Within one-shot HSE06 on r2SCAN+rVV10 orbitals and geometries, a t-HfO2 (101) slab in vacuum (P42/nmc, 4 cation layers) (indices in the a, b, c = 3.6, 3.6, 5.2 Å setting, adsorbate-free) (remark: not checked against measurements) is found to have a surface energy (mean of both faces) of 1.2 J/m2, an energy relative to the bulk monoclinic (P21/c) phase of 574.1 meV per cation and an energy of the crystal that it was cut from relative to the bulk monoclinic (P21/c) phase of 155.5 meV per cation.

an extra Cs atom in amorphous SiO2 (Fermi level at mid-gap) was studied in PBEsol on r2SCAN geometries (remark: not checked against measurements; a learned potential made the glass), where its most stable charge state equals 1 e.

A free-standing 0.49 nm thick (110) film of Co in Fm-3m (4 atomic layers, 300 K, current along [1-10]) was studied in r2SCAN on rescaled PBEsol geometries (remark: not checked against measurements), where its ballistic conductance per width (Fermi level shifted by -0.2 eV) equals 8.51 G₀/nm, its ballistic conductance per width (Fermi level shifted by -0.1 eV) equals 8.77 G₀/nm, its ballistic conductance per width (Fermi level shifted by +0.1 eV) equals 8.79 G₀/nm and its ballistic conductance per width (Fermi level shifted by +0.2 eV) equals 9.04 G₀/nm.

atomic H adsorbed on TiN(111), with a full layer of O in the places of the next N (areal density of adsorbates: 1.08 nm⁻²) was studied in RPA@PBEsol//r2SCAN+rVV10 (remark: not checked against measurements; an idealized termination), where its adsorption energy (negative if bound) equals -2.53 eV.